Computed values

* monoclinic PdH2Br6 in No. 15: r2SCAN+rVV10 hole mass along the a-axis 1.4 mₑ, hole effective mass perpendicular to the ab plane 5.3 mₑ, hole effective mass along the b axis 9.1 mₑ
* cubic AgPd2O4 in No. 227: r²SCAN stiffness coefficient c11 158 GPa, stiffness coefficient c12 147 GPa, stiffness coefficient c44 24.2 GPa